First-principles data

K₄I₃F (Pm3̄m)
functional: PBE+D3(BJ)
remark: doubtful: the cell and its end members may not have kept one structure
mixing energy relative to KI and KF in the Fm3̄m structure: 165.4 meV per atom

K₂IF (P4/mmm)
functional: PBE
remark: doubtful: the cell and its end members may not have kept one structure
mixing energy relative to KI and KF in the Fm3̄m structure: 247.1 meV per atom